| Crystal | System | Method | Remark | Shift of the vacuum level from the unmodified surface, relative to the potential deep in the slab [eV] |
|---|---|---|---|---|
| Si(100)-p(2×2) + 5.1 Cl/nm², adsorbed on the bare buckled-dimer surface | cell area 1.18 nm² | rev-vdW-DF2//r2SCAN+rVV10 | r2SCAN+rVV10 missed its lab check on level shifts | 0.59 |
| OH-terminated a-HfO2 (6.7 OH/nm² before exposure) after taking up 5.0 HCl/nm² | cell area 1.20 nm² | RPBE//r2SCAN+rVV10 | a rebuilt layer, which a real surface needn't reach; one patch of a glass that a learned potential made | 1.43 |
| α-quartz SiO2(0001) with 9.7 geminal silanols per nm², after replacing 6.3 OH per nm² by F | 1.44 nm² cell | HSE06//r2SCAN+rVV10 | - | 0.51 |